DFT results

Compound & Symmetry & Method & Formation energy per atom [eV atom⁻¹] \\
\hline
GaSCl & R3m, #160 & r2SCAN+rVV10 & -1.09 \\
LiBa4B3N6 & Im-3m, #229 & r2SCAN+rVV10 & -1.22 \\
Mn3ZnC & Pm-3m, #221 & r²SCAN & -0.12 \\
Cu2ZnMo2O8 & P21/c, #14 & r²SCAN & -1.62 \\